Task: estimate the rev-vdW-DF2 result for Ta in place of one W atom 5.1 Å below the Si-terminated tetragonal WSi2(112) surface.
Answer: r(Ta–nearest W) 3.22 Å